Computed values

Crystal	Space group	System	Theory	Remark	Result
tetragonal V₂Sb	I4/mmm	-	DFT (PBEsol)	-	net moment 0.00 μB/atom
monoclinic BiAuO₂	P2₁/m	-	DFT (r2SCAN)	-	calculated band gap 1.31 eV
Ta4GaB	P4/mcc	(310) surface	DFT (r2SCAN)	-	surface energy 3.26 J/m2
rhombohedral Tm₄N₃S	R3̄m	-	hybrid DFT (HSE06)	4f moments left out	net moment 0.00 μB/atom
monoclinic Y₂Hf₂N₃	C2/m	(311̄) surface plane	DFT (r2SCAN)	-	surface energy 1.32 J/m2
wurtzite AlN	P63mc	Cd on Al's site	the study of a defect (r2SCAN, against HSE06's band edges, with one trapped carrier's self-interaction removed)	-	defect's formation energy in mid-gap, under the growth that favours it 2.85 eV
Zn2Al2S5	P21	-	py-sc-fermi, on r2SCAN's energies with HSE06's band edges	or more	Fermi level at 700 K, above the valence-band top 1.67 eV
MgIn2S4	R-3m	(0001) surface	r2SCAN+rVV10	-	surface energy 0.13 J/m2